Within r2SCAN meta-GGA, an In atom occupying a Fe lattice site in FeCo2Si (Fm-3m) (sublattice concentration 1/8) is found to have a ΔE_sub of 2.1 eV.
Within optB88-vdW, a neutral Cu interstitial defect in Al3GaB2P6 (C2) (36-atom cell, chemical potentials of the pure elements) (remark: doubtful: it includes the strain energy of another functional's geometry) is found to have a formation energy of 2.5 eV.